Compound & Case & Method & Remark & Result \\
\hline
amorphous SiO2 with 4.1 OH per nm² & Ta atom (in Cl3Ta; bonded to 3 Cl, and to 2 O of the surface) of the adsorbed product of the step O-H* + O-TaCl4* → (O)2TaCl3* + HCl (earlier: TaCl5 binds at O-H and loses Cl as HCl), coverage 0.69 per nm² & PBEsol ΔSCF on r2SCAN+rVV10 geometries & its lab check passed, but had no case like this; one small patch, and a learned potential made the glass; the surface is metastable, as it has a lower form; its calibration, in a metal, may not carry over; the product may have lower forms; less sure for a transition metal in a compound & Ta 4f7/2 binding energy (referenced to the vacuum level of the adsorbate-free surface, calibrated to one measured line) 32.60 eV \\
clean cubic TaN(100) in a distorted geometry & surface Ta atom (bonded to 5 N and H, and to C of the adsorbate; 0.7 Å below the adsorbate-free surface's top heavy atom) beside intact adsorbed SiMe2(NMe2)2, adsorbed at an areal density of 0.65/nm² & RPBE ΔSCF on r2SCAN+rVV10 geometries & its lab check passed, but had no case like this; the thin slab distorts; the surface is metastable, as it has a lower form; partly dissociated, with a bond stretched by over 18%; the slab is probably too thin, so it may be 0.4 eV off; its calibration, in a metal, may not carry over & tantalum 4f7/2 electron binding energy below the Fermi level after calibration against a single experimental peak 23.70 eV \\